DFT results

TlInRuH6 in #149 | GGA-PBEsol (remark: without LO-TO splitting) | top zone-centre optical mode 1859 cm⁻¹